## amorphous-phase SiO₂, one CO2 molecule, deepest energy well in a single cell, centered 3.04 Å from the closest atom of the undisturbed matrix, with a closest O–O contact of 3.04 Å
PBE0-D3(BJ) on r2SCAN+rVV10 geometries results
remark: not checked against measurements; a learned potential made the glass
solution energy (from the free gas, negative if bound): -0.52 eV

## a-SiO₂ with OH:Si = 1:6 (Si₃₆O₇₅H₆ cell), one CH4 molecule, most stable site in a single supercell, center 3.14 Å from the nearest unperturbed host atom, shortest guest–host distance d(H–O) = 2.69 Å
r2SCAN on r2SCAN+rVV10 geometries results
remark: not checked against measurements; the glass is a bond-switching model
solution energy (from the free gas, negative if bound): -0.07 eV

## IrO₂ (P4₂/mnm), W atom occupying an Ir lattice site
r2SCAN results
remark: not checked against measurements
solution energy (against bulk W and bulk Ir): -3.58 eV

## added Sb atom in organosilicate glass (SiCOH), methyl-to-silicon ratio 2:3, q = +2, E_F = E_g/2 above the VBM, average of the lowest-energy sites of all cells
HSE06 on r2SCAN geometries results
remark: not checked against measurements; the glass is a bond-switching model
solution energy (against a free Sb atom): 2.71 eV

## CoSi (P213), C trapped at a vacancy of Si, C next to 7 Co, including the vacancy's formation, C taken from diamond, removed Si referred to the pure element
r2SCAN+rVV10 on rescaled r2SCAN geometries results
remark: not checked against measurements
solution energy (without zero-point energy): 4.11 eV

## amorphous-phase Si₄O₅N₂, one N2 molecule, most stable site in a single supercell, center 2.83 Å from the nearest unperturbed host atom, shortest guest–host distance d(N–O) = 2.75 Å
r2SCAN on r2SCAN+rVV10 geometries results
remark: not checked against measurements; a learned potential made the glass
solution energy (from the free gas, negative if bound): 0.18 eV

## an extra Co atom in amorphous CaMgSi2O6, charge -1, Fermi level at mid-gap, mean over cells' lowest sites
r2SCAN+rVV10 on r2SCAN geometries results
remark: not checked against measurements; a learned potential made the glass
solution energy (against bulk Co): 4.02 eV
solution energy (against a free Co atom): -0.87 eV

## amorphous Si₃₆N₂₂C₂₈H₅₄ (SiCN:H, [H] = 39 at.%), one Cl2 molecule, most stable site in a single supercell, center 2.69 Å from the nearest unperturbed host atom, shortest guest–host distance d(Cl–H) = 2.37 Å
PBE0-D3(BJ) on r2SCAN+rVV10 geometries results
remark: not checked against measurements; the glass is a bond-switching model; for the intact gas, which may also react with the glass
solution energy (from the free gas, negative if bound): -0.35 eV

## OSG (SiCOH) with two methyl groups per three Si atoms (modeled as Si₂₇C₁₈O₄₅H₅₄), one HF molecule, most stable site in a single supercell, center 2.12 Å from the nearest unperturbed host atom, shortest guest–host distance d(H–O) = 1.59 Å
r2SCAN+rVV10 results
remark: not checked against measurements; the glass is a bond-switching model
solution energy (from the free gas, negative if bound): -0.53 eV
zero-point correction to the solution energy: 0.08 eV

## interstitial Co in amorphous Si₃N₄, q = -1, E_F = E_g/2 above the VBM, average of the lowest-energy sites of all cells
r2SCAN+rVV10 on r2SCAN geometries results
remark: not checked against measurements; a learned potential made the glass; the guest binds to a flaw of the glass in some cells
solution energy (against bulk Co): 1.57 eV
solution energy (against a free Co atom): -3.33 eV

## interstitial In in amorphous WN, relaxed from the largest voids, site-averaged
r2SCAN results
remark: not checked against measurements; a learned potential made the glass; the glass settled further at some sites
solution energy (against bulk In): 1.90 eV

## interstitial Ag in amorphous Ti₃₇Al₂₇C₃₆, relaxed from the largest voids, site-averaged
RPBE on r2SCAN geometries results
remark: not checked against measurements; a learned potential made the glass; the glass settled further at some sites
solution energy (against bulk Ag): 0.81 eV

## TiTaN₂ (I4₁/amd), Co atom occupying a Ta lattice site, alloy with an ordered atomic arrangement
optB86b-vdW on r2SCAN geometries results
remark: not checked against measurements
solution energy (against bulk Co and bulk Ta): 2.50 eV

## TaSi₂ (P6₂22), one F atom captured by the Si monovacancy, F coordinated by 1 Si and 1 Ta, vacancy formation energy included, F referenced to F₂ gas and removed Si to elemental Si
RPBE on rescaled r2SCAN geometries results
remark: not checked against measurements
solution energy (without zero-point energy): 0.54 eV
solution energy (with zero-point energy from r2SCAN): 0.57 eV

## Ti₂CN (I4₁/amd), Cu interstitial defect, alloy with an ordered atomic arrangement
PBEsol on r2SCAN geometries results
remark: not checked against measurements
solution energy (against bulk Cu): 6.63 eV

## W (Im3̄m), substitutional Li dopant
RPBE on r2SCAN geometries results
remark: not checked against measurements
solution energy (against bulk Li): 1.37 eV

## IrSi (Pnma), H trapped at a vacancy of Si, H next to 2 Ir, including the vacancy's formation, H taken from H2 gas, removed Si referred to the pure element
RPBE on rescaled r2SCAN geometries results
remark: not checked against measurements
solution energy (without zero-point energy): 2.88 eV
solution energy (with zero-point energy from r2SCAN): 2.94 eV

## interstitial Ru in amorphous Y₂Si₂O₇, q = +4, E_F = E_g/2 above the VBM, average of the lowest-energy sites of all cells
HSE06 on r2SCAN geometries results
remark: not checked against measurements; a learned potential made the glass
solution energy (against a free Ru atom): -0.55 eV

## Pd (Fm-3m), Cl trapped at a vacancy, Cl next to 12 Pd, including the vacancy's formation, Cl taken from HCl with release of H2
r2SCAN results
remark: not checked against measurements; run without spin, though r2SCAN would give the crystal moments
solution energy (without zero-point energy): 2.19 eV
solution energy (with zero-point energy): 2.16 eV

## interstitial Ru in amorphous Hf₂Si₂O₅N₂, q = +4, E_F = E_g/2 above the VBM, average of the lowest-energy sites of all cells
DD-PBE0 on r2SCAN geometries results
remark: not checked against measurements; a learned potential made the glass
solution energy (against a free Ru atom): -0.24 eV

## Cu (Fm3̄m), Ar interstitial defect, most stable site, Ar takes a site of Cu and pushes that atom out, Ar next to 13 Cu, host Cu displaced off the lattice sites, Ar taken from Ar gas
RPBE on rescaled r2SCAN geometries results
remark: not checked against measurements; the small cell strains the interstitial, raising its energy
solution energy (without zero-point energy): 8.47 eV
solution energy (with zero-point energy from r2SCAN): 8.50 eV

## TiSi (Pnma), one O atom captured by the Si monovacancy, O coordination: 5 Ti, incl. E_f(V_Si) vs. elemental Si, O source: H₂O, H₂ released
PBEsol on rescaled r2SCAN geometries results
remark: not checked against measurements
solution energy (without zero-point energy): 1.13 eV
solution energy (with zero-point energy from r2SCAN): 0.90 eV

## an extra Tl atom in amorphous Si3N4, charge +1, Fermi level at mid-gap, mean over cells' lowest sites
PBEsol on r2SCAN geometries results
remark: not checked against measurements; a learned potential made the glass; the guest binds to a flaw of the glass in some cells; the glass settled further in some cells
solution energy (against bulk Tl): 1.29 eV
solution energy (against a free Tl atom): -1.09 eV

## RuAl (Pm3̄m), Ti atom occupying a Ru lattice site, chemical-potential range limited by precipitation of the pure elements or by vacancies forming spontaneously, without other compounds as competing phases
RPBE on r2SCAN geometries results
remark: not checked against measurements
solution energy (Ru-rich, Ti from bulk Ti): 0.07 eV
solution energy (Al-rich, Ti from bulk Ti): -1.20 eV

## RhAl (Pm-3m), F trapped at a vacancy of Rh, F next to 2 Al, including the vacancy's formation, F taken from HF with release of H2, removed Rh referred to the pure element
RPBE on rescaled r2SCAN geometries results
remark: not checked against measurements
solution energy (without zero-point energy): 2.93 eV
solution energy (with zero-point energy from r2SCAN): 2.86 eV

## PtAl₂ (Fm3̄m), one O atom captured by the Pt monovacancy, Pt vacancy creation plus O insertion beside 3 Al, chemical potentials set by O₂ gas and pure platinum
r2SCAN results
remark: not checked against measurements
solution energy (without zero-point energy): -0.26 eV
solution energy (with zero-point energy): -0.24 eV

## amorphous-phase AlN, one Kr atom, most stable site in a single supercell, center 0.85 Å from the nearest unperturbed host atom, shortest guest–host distance d(Kr–Al) = 2.40 Å
r2SCAN on r2SCAN+rVV10 geometries results
remark: not checked against measurements; a learned potential made the glass; bonds of the glass change
solution energy (from the free gas, negative if bound): 4.64 eV

## an extra Zn atom in amorphous silicon oxycarbide with 9% C and no H, charge +1, Fermi level at mid-gap, mean over cells' lowest sites
r2SCAN results
remark: not checked against measurements; the glass is a bond-switching model
solution energy (against bulk Zn): 2.08 eV
solution energy (against a free Zn atom): 0.60 eV

## Au (Fm3̄m), vacancy-trapped oxygen, O coordinated by 3 Au, vacancy formation energy included, O referenced to gas-phase O₂
r2SCAN results
remark: not checked against measurements
solution energy (without zero-point energy): 1.23 eV
solution energy (with zero-point energy): 1.24 eV

## WSi₂ (I4/mmm), Al atom occupying a Si lattice site, chemical-potential range limited by precipitation of the pure elements or by vacancies forming spontaneously, without other compounds as competing phases
PBEsol on r2SCAN geometries results
remark: not checked against measurements; may not be converged with the cell's size
solution energy (W-rich, Al from bulk Al): -0.52 eV
solution energy (Si-rich, Al from bulk Al): 0.15 eV

## NiAl (Pm-3m), Mg on Al's site
r2SCAN results
remark: not checked against measurements
solution energy (against bulk Mg and bulk Al): 1.06 eV

## TaC (Fm-3m), Ge on Ta's site
PBEsol on r2SCAN geometries results
remark: not checked against measurements
solution energy (against bulk Ge and bulk Ta): 4.55 eV